Computed values

monoclinic Ag3Cl5Fr2 in C2/m | TASK | conduction-band effective mass 0.50 m0